Simulation summary

With RPBE, we obtain for intact Si–O bond near the amorphous Y$_{2}$O$_{3}$/amorphous SiO$_{2}$ interface (0.7 Å into the amorphous SiO2 from interface 1, total charge 0, reaction: among the atoms of Si-O + a free H atom, a step that breaks Y-O, Y-O and Si-O and forms Y-O, Y-O, Y-O and O-H) (remark: one path at one site in one model; an end point may not be fully relaxed; may include a change elsewhere in the stack; not checked against measurements) an initial-state energy relative to the neutral site and a free H atom of 0.47 eV and an E$_{final}$ (ref. neutral site + isolated H atom) of -0.15 eV.
Calculations on Ir(100) with adsorbed IrO with rev-vdW-DF2 (remark: this method missed its lab check) yield a formation energy referenced to solid Ir and gas-phase H$_{2}$O and H$_{2}$ of 0.25 eV.
Calculations on a surface Cl atom (bonded to Ru of the adsorbate; 2.3 Å above the adsorbate-free surface's top heavy atom) beside reacted RuO4 (split into ClO2Ru (with Cl from the slab, on Si) and 2 × O (on Si)) on Si(111) slab with every first-layer Si singly terminated by Cl (at a coverage of 0.87/nm²) with HSE06 ΔSCF on r2SCAN+rVV10 geometries (remark: its lab check passed, but had no case like this; other products may be lower; less sure, as electrons probably drifted into a level that the hole pulls down) yield a Cl 2p3/2 binding energy (referenced to the vacuum level of the adsorbate-free surface, calibrated to one measured line) of 203.94 eV.
Calculations on the Te-vacancy pair ($\mathrm{Te_{As}}$–$\mathrm{V_{Ga}}$) in gallium monoarsenide (charge 0, spin 1, about C3v symmetry, nucleus: Ga with 4 As at 2.45 to 2.48 Å, 2.46 Å from the atom with the most spin, mean of 6 alike) with HSE06 hybrid DFT (remark: the ground state is unsure; probably depends on the cell's size; the isotropic part lacks core polarization) yield an A$_{iso}$(⁶⁹Ga) of -13.0 MHz and a ⁶⁹Ga anisotropic hyperfine parameter b (A∥ = a + 2b) of 4.08 MHz.
With r2SCAN+rVV10, we obtain for α-In$_{2}$Se$_{3}$-type monolayer Al$_{2}$SSe$_{2}$ (S-Al-Se-Al-Se, bottom to top) (also polar but AbBaC-stacked, fixed at the polar form's lattice parameter, the polar form having its fourfold metal underneath) (remark: not checked against measurements) a total-energy difference E − E(polar) of -4.95 meV per 5-atom cell.
With r2SCAN+rVV10, we obtain for antiparallel (AP) GaSe-type AlSe bilayer, stacked AbbA CbbC from bottom to top (stacking listed bottom to top, anions in uppercase) (remark: not checked against measurements) an E$_{VBM}$ − E$_{vac}$ (top-side vacuum, k at 0.21 of Γ→K) of -5.813 eV, a fraction of the VBM probability density in layer 1 from the bottom of 50 %, a fraction of the VBM probability density in layer 2 from the bottom of 50 %, a vacuum-aligned CBM (top-side vacuum, 0.92 of the way from Γ to M) of -3.832 eV, a CBM weight on layer 1 from the bottom of 50 % and a CBM weight on layer 2 from the bottom of 50 %.
With HSE06 (partly with r2SCAN force constants) + T-matrix and Boltzmann transport, we obtain for Al on C's site in 4H-SiC (space group P63mc) (4H polytype, hexagonal (h) C site, charge +4, 1 unpaired electron, Al relaxed off the site, like an interstitial beside a vacancy, no free-carrier scattering, 1e20 defects/cm³, averaged over directions) (remark: the same calculation in r2SCAN missed its lab check on dopants that give free carriers; the defect's scattering is probably a little low; leaves out scattering by the defect's spin or reorientation; rough, as its electronic state depends on the k-points) a lattice thermal conductivity κ$_{L}$ at 300 K for a boundary mean free path of 20 nm of 20.9 W/(m·K), a lattice thermal conductivity κ$_{L}$ at 300 K for a boundary mean free path of 100 nm of 37.5 W/(m·K) and a lattice thermal conductivity κ$_{L}$ at 300 K for a boundary mean free path of 1000 nm of 57.0 W/(m·K).
Calculations on an O vacancy with added NH near the interface of amorphous Al$_{2}$O$_{3}$ on amorphous In$_{3}$GaZn$_{2}$O$_{8}$ (0.4 Å deep in a-In$_{3}$GaZn$_{2}$O$_{8}$, measured from interface 1) with r2SCAN meta-GGA (remark: one site in one model; a lower structure may be missing; its depth differs with its charge; not checked against measurements) yield a BE relative to a free NH radical (positive = bound), charge state +2 initial and final of 1.86 eV.